Calculations on an O atom (bonded to 4 In; to 4 In and 1 Zn without the defect; 2.56 Å from the defect) at an O vacancy holding two H (charge +2; as one H on metal and a hydroxyl; the missing O was bonded to 2 In and 1 Ga; nearest metals Ga at 1.9 Å, In at 2.0 Å, In at 2.3 Å, Ga at 3.3 Å and Zn at 3.6 Å) in InGaZnO4 (amorphous, quench rate = 3 K/ps) with DFT-r2SCAN (remark: such values missed their lab check; a learned potential made the glass; the sign means little, as η is near 1) yield a NQCC C_Q for ¹⁷O of 3.25 MHz and an asymmetry parameter η of the electric field gradient tensor of 0.93.